Task: estimate the hybrid DFT (HSE06) result for hexagonal U3PdPt2In3 in P-6, no. 174 (remark: doubtful: it includes the strain energy of another functional's geometry).
Answer: alloy formation enthalpy from the P-62m parent compounds UPdIn and UPtIn 7.429 meV per atom